DFT results

At the DFT-HSE06 level, Cr1 Mo6 V1 [Cmmm] shows a lowest optical phonon at the zone centre (negative if imaginary) of 153.2 cm⁻¹. According to PET-OMat-S (machine-learned potential), Li4AuCu3 [Pmm2] has a lowest optical phonon at the zone centre (negative if imaginary) of -38.17 cm⁻¹. According to DFT-PBEsol, Co1 Ru7 [R-3m] has a lowest optical phonon at the zone centre (negative if imaginary) of -43.02 cm⁻¹. According to DFT-PBEsol, Pb6 Si1 Sn1 [Amm2] has a lowest optical phonon at the zone centre (negative if imaginary) of 13.76 cm⁻¹. According to DFT-PBEsol, Al1 As1 In2 P2 [Cm] has a lowest optical phonon at the zone centre (negative if imaginary) of 59.49 cm⁻¹. According to SevenNet-l3i5 (machine-learned potential), Sc2Sn2O7 [Fd-3m] has a lowest optical phonon at the zone centre (negative if imaginary) of -81.07 cm⁻¹. At the PET-OMAD-S (machine-learned potential) level, Al1 Ga6 P1 Sb6 [Imm2] shows a lowest optical phonon at the zone centre (negative if imaginary) of 35.85 cm⁻¹. According to DFT-PBEsol, Bi1 I1 Sr2 [R-3m] has a lowest optical phonon at the zone centre (negative if imaginary) of 49.28 cm⁻¹. According to PET-OMAD-S+D3(BJ) (machine-learned potential), S1 Sc4 Se1 Te4 [Pm] has a lowest optical phonon at the zone centre (negative if imaginary) of 64.95 cm⁻¹. At the DFT-r2SCAN level, Cl6 Li1 Na1 Pb2 [R3] shows a lowest optical phonon at the zone centre (negative if imaginary) of 53.31 cm⁻¹. According to EAM (force field), Ti4Cu3 [I4/mmm] has a lowest optical phonon at the zone centre (negative if imaginary) of 97.43 cm⁻¹. At the MACE-MPA-0 (machine-learned potential) level, C1 Si13 [Imm2] shows a lowest optical phonon at the zone centre (negative if imaginary) of 84.16 cm⁻¹. At the SevenNet-l3i5 (machine-learned potential) level, Hf5 Mo1 Ru4 [P4/mmm] shows a lowest optical phonon at the zone centre (negative if imaginary) of 30.58 cm⁻¹. According to PET-MAD-S 1.6 (machine-learned potential), Au1 Ga1 Hg2 S4 [I-42m] has a lowest optical phonon at the zone centre (negative if imaginary) of -35.16 cm⁻¹. At the DFT-PBEsol level, Co7 K4 O16 [P21] shows a lowest optical phonon at the zone centre (negative if imaginary) of 36.23 cm⁻¹. At the DFT-HSE06 level, Hg2 Mg2 Sr1 [I4/mmm] shows a lowest optical phonon at the zone centre (negative if imaginary) of 48.84 cm⁻¹. According to optPBE-vdW, Al5 Co2 Pt1 [I4/mmm] has a lowest optical phonon at the zone centre (negative if imaginary) of 39.09 cm⁻¹. At the DFT-PBEsol level, Ag5 Pt3 [P4/mmm] shows a lowest optical phonon at the zone centre (negative if imaginary) of 40.64 cm⁻¹. At the optB88-vdW level, CClN [Pmmn] (at 1.5 GPa) shows a lowest optical phonon at the zone centre (negative if imaginary) of 84.80 cm⁻¹. According to PET-OMat-S (machine-learned potential), Co5 P2 Y2 [P4/mmm] has a lowest optical phonon at the zone centre (negative if imaginary) of 108.3 cm⁻¹. At the MACE-MPA-0 (machine-learned potential) level, As2 Co1 Re1 [P63/mmc] shows a lowest optical phonon at the zone centre (negative if imaginary) of 73.49 cm⁻¹. At the MACE-MPA-0 (machine-learned potential) level, Nb1 Se4 Y1 [C2/c] shows a lowest optical phonon at the zone centre (negative if imaginary) of -26.54 cm⁻¹. At the PET-MAD-S 1.6 (machine-learned potential) level, Zn2HgS2Te [Cm] shows a lowest optical phonon at the zone centre (negative if imaginary) of 30.86 cm⁻¹. According to MACE-MPA-0 (machine-learned potential), Au6 O7 Si2 [C2/m] has a lowest optical phonon at the zone centre (negative if imaginary) of -26.60 cm⁻¹.